First-principles data

formula & symmetry & functional & result \\
\hline
SnHf$_{3}$O$_{8}$ & No. 3 & r2SCAN meta-GGA & NLO coefficient d$_{powder}$ 0.32 pm/V; largest nonlinear optical coefficient d with fundamental and second harmonic polarised in the same direction 0.45 pm/V; nonlinear optical Miller delta δ$_{M}$ 0.009 pm/V \\
BeZn$_{3}$S$_{4}$ & No. 121 & r2SCAN meta-GGA & NLO coefficient d$_{powder}$ 6.32 pm/V; largest nonlinear optical coefficient d with fundamental and second harmonic polarised in the same direction 8.63 pm/V; nonlinear optical Miller delta δ$_{M}$ 0.078 pm/V \\
AlInS$_{3}$ & No. 36 & r2SCAN meta-GGA & NLO coefficient d$_{powder}$ 3.97 pm/V; largest nonlinear optical coefficient d with fundamental and second harmonic polarised in the same direction 9.61 pm/V; nonlinear optical Miller delta δ$_{M}$ 0.032 pm/V \\
NbCu$_{3}$Te$_{3}$Se & No. 160 & r2SCAN meta-GGA & NLO coefficient d$_{powder}$ 27.6 pm/V; largest nonlinear optical coefficient d with fundamental and second harmonic polarised in the same direction 40.4 pm/V; nonlinear optical Miller delta δ$_{M}$ 0.057 pm/V \\
In$_{2}$Sr$_{2}$BaO$_{6}$ & No. 107 & r2SCAN meta-GGA & NLO coefficient d$_{powder}$ 0.78 pm/V; largest nonlinear optical coefficient d with fundamental and second harmonic polarised in the same direction 0.94 pm/V; nonlinear optical Miller delta δ$_{M}$ 0.028 pm/V \\
CuAg$_{2}$PO$_{4}$ & No. 1 & r2SCAN meta-GGA & NLO coefficient d$_{powder}$ 60.4 pm/V; largest nonlinear optical coefficient d with fundamental and second harmonic polarised in the same direction 107 pm/V; nonlinear optical Miller delta δ$_{M}$ 1.084 pm/V \\
BiCuW2O8 & P-1 & r2SCAN meta-GGA & NLO coefficient d$_{powder}$ 0.00 pm/V; largest nonlinear optical coefficient d with fundamental and second harmonic polarised in the same direction 0.00 pm/V \\
Mg$_{2}$BiYO$_{6}$ & No. 146 & r2SCAN meta-GGA & NLO coefficient d$_{powder}$ 7.41 pm/V; largest nonlinear optical coefficient d with fundamental and second harmonic polarised in the same direction 10.3 pm/V; nonlinear optical Miller delta δ$_{M}$ 0.227 pm/V \\
Tl3VSe4 & I-43m & r2SCAN meta-GGA & NLO coefficient d$_{powder}$ 20.7 pm/V; largest nonlinear optical coefficient d with fundamental and second harmonic polarised in the same direction 28.3 pm/V; optical refractive index 2.931; nonlinear optical Miller delta δ$_{M}$ 0.047 pm/V \\
WAg$_{2}$Se$_{4}$ & No. 121 & r2SCAN meta-GGA & NLO coefficient d$_{powder}$ 36.8 pm/V; largest nonlinear optical coefficient d with fundamental and second harmonic polarised in the same direction 50.2 pm/V; nonlinear optical Miller delta δ$_{M}$ 0.177 pm/V \\
Mg3SeS2 & Cc & r2SCAN meta-GGA & NLO coefficient d$_{powder}$ 1.65 pm/V; largest nonlinear optical coefficient d with fundamental and second harmonic polarised in the same direction 2.31 pm/V; nonlinear optical Miller delta δ$_{M}$ 0.065 pm/V \\
Mg3BiSb & P3m1 & r2SCAN meta-GGA & NLO coefficient d$_{powder}$ 7.82 pm/V; largest nonlinear optical coefficient d with fundamental and second harmonic polarised in the same direction 11.2 pm/V; nonlinear optical Miller delta δ$_{M}$ 0.005 pm/V \\
CdGeN2 & I-42d & r2SCAN meta-GGA & NLO coefficient d$_{powder}$ 1.72 pm/V; largest nonlinear optical coefficient d with fundamental and second harmonic polarised in the same direction 2.35 pm/V; nonlinear optical Miller delta δ$_{M}$ 0.012 pm/V \\
Ca$_{3}$GeS$_{4}$ & No. 25 & r2SCAN meta-GGA & NLO coefficient d$_{powder}$ 102 pm/V; largest nonlinear optical coefficient d with fundamental and second harmonic polarised in the same direction 180 pm/V; nonlinear optical Miller delta δ$_{M}$ 0.536 pm/V \\
Y2VO4(PO4) & I-4m2 & r2SCAN meta-GGA & NLO coefficient d$_{powder}$ 0.96 pm/V; largest nonlinear optical coefficient d with fundamental and second harmonic polarised in the same direction 1.31 pm/V; nonlinear optical Miller delta δ$_{M}$ 0.058 pm/V \\
LiVO$_{5}$Te & No. 19 & r2SCAN meta-GGA & NLO coefficient d$_{powder}$ 2.45 pm/V; largest nonlinear optical coefficient d with fundamental and second harmonic polarised in the same direction 3.35 pm/V; nonlinear optical Miller delta δ$_{M}$ 0.063 pm/V \\